First-principles data

Formula	Method	Remark	Breaking N-Si bond distance at the TS [Å]	Magnitude of the imaginary frequency at the transition state in the rigid-slab approximation [cm^-1]	net atomic Bader charges summed over the adsorbate in the transition state [e]	Zero-point vibrational energy correction to the forward reaction barrier [eV]
reaction [CH3][N]1[Si]2[N]([CH3])[C]12[CH3]* → cyclo[C(CH3)(NCH3)N(CH3)Si]* on Ni/Si-terminated NiSi(010) (axes b < a < c)	rev-vdW-DF2	further bonds break past the saddle	2.48	86	0.29	-0.02